Calculated properties

crystal	space group	system	functional	remark	result
HfSiAs	P4/nmm	-	Meep, on r²SCAN	-	ER of the wire-grid polarizer (WGP) at 248 nm 37.2 dB; wire grid polarizer transmission (248 nm) 44 %
Ca2MnO4	I4/mmm	-	Meep, on r²SCAN with the gap of HSE06	-	ER of the wire-grid polarizer (WGP) at 248 nm 28.1 dB; wire grid polarizer transmission (248 nm) 46 %
Y4Ni2InB6	R-3m	-	Meep, on r²SCAN	-	ER of the wire-grid polarizer (WGP) at 248 nm 24.7 dB; wire grid polarizer transmission (248 nm) 44 %
Sr2CuMnO3S	P4/nmm	-	Meep, on r²SCAN	-	ER of the wire-grid polarizer (WGP) at 248 nm 19.3 dB; wire grid polarizer transmission (248 nm) 53 %
Ti2VO4	C2/m	-	Meep, on r²SCAN+U with the gap of HSE06	-	ER of the wire-grid polarizer (WGP) at 248 nm 9.0 dB; wire grid polarizer transmission (248 nm) 70 %
rhombohedral Sb2Se3	R-3m	-	Meep, on r²SCAN+D4 with the gap of HSE06	-	ER of the wire-grid polarizer (WGP) at 248 nm 19.5 dB; wire grid polarizer transmission (248 nm) 51 %
inverse spinel NiFe2O4	Imma	gap: HSE06, wavelength: 248, period: 100, width: 30, height: 150	an index that was given by hand	with an index that was given by hand	ER of the wire-grid polarizer (WGP) at 248 nm 19.9 dB; wire grid polarizer transmission (248 nm) 53 %; thin-film refractive index (n) at λ = 248 nm 2.77; imaginary part of the film's refractive index at 248 nm 0.77
Cu3MgFe2O8	C2/m	-	Meep, on r²SCAN+U	-	ER of the wire-grid polarizer (WGP) at 248 nm 15.0 dB; wire grid polarizer transmission (248 nm) 44 %